Simulation summary

An O atom (bonded to 1 In and 3 Zn; 3.75 Å from the defect) at an O vacancy holding two H (charge 0; as two H on metals; the missing O was bonded to 3 In and 1 Zn; nearest metals Zn at 1.9 Å, In at 2.2 Å, In at 2.2 Å, In at 2.3 Å and Ga at 3.1 Å) in non-crystalline InGaZnO4 formed by cooling at 3 kelvin per picosecond was studied in r2SCAN (remark: not checked against measurements; a learned potential made the glass; with the core hole its sign may differ), where its initial-state O 1s binding-energy shift (relative to its element's mean in the defect-free film) equals 0.03 eV and its initial-state O 1s binding-energy shift (relative to the same atom without the defect) equals 0.09 eV.